We ran DFT (r2SCAN) on Ga4SeS3Te2 (space group Cm) and found that its E_form is -0.7 eV/atom. When In3Al2As5 (space group Imm2) is calculated with DFT (r2SCAN), the E_form is -0.5 eV/atom. We ran rVV10 on Mg2CaI6 (space group C2/m) and found that its E_form is -1.6 eV/atom. When TaNbCN (space group P63mc) is calculated with MACE-MPA-0 (machine-learned potential), the E_form is -0.8 eV/atom.